Computed values

Within binary-encounter-Bethe (BEB) theory on G0W0 levels//ωB97X-D3(BJ), gaseous Si(OtBu)3 (name: tris(tert-butoxo)silicon) (remark: not checked against measurements) is found to have a total electron-impact ionization cross section at 8 eV of 0.0841 Å², a total electron-impact ionization cross section at 10 eV of 0.342 Å², a total electron-impact ionization cross section at 12 eV of 1.20 Å², a total electron-impact ionization cross section at 15 eV of 5.01 Å², a total electron-impact ionization cross section at 20 eV of 14.7 Å² and a total electron-impact ionization cross section at 30 eV of 28.9 Å². Within r²SCAN on HSE06 geometries, the H interstitial next to Al on the Ti site in rutile titania (charge +1, spin 1/2, about C1 symmetry, nucleus: O with 3 Ti at 1.90 to 2.12 Å, 2.73 Å from the atom with the most spin) (remark: the sign means little, as η is near 1) is found to have a quadrupole coupling eQVzz/h of ¹⁷O of -1.36 MHz.